Calculated properties

r²SCAN+rVV10 gives a surface Ru atom (bonded to 9 Ru, and to Cl of the adsorbate; 1.2 Å below the adsorbate-free surface's top heavy atom; one of 4 alike) beside reacted Si2Cl6 (split into Cl4Si2 (on O and Ru) and 2 × Cl (on Ru)) on Ru(0001), with a quarter layer of O in hcp hollows (2×2) (coverage 0.99 per nm²) (remark: other products may be lower) a shortest Ru–Ru bond length of 2.58 Å, a longest Ru–Ru bond of 2.72 Å and a distance from surface Ru to the bonded Cl atom of the adsorbate of 2.53 Å.